Computed values

formula & space group & theory & magnetic moment per atom [μ_B/atom] \\
\hline
Ta4Co7Si6 & Im-3m & PBE & 0.27 \\
cobaltous sulfide & P42/mmc & r2SCAN & 0.00 \\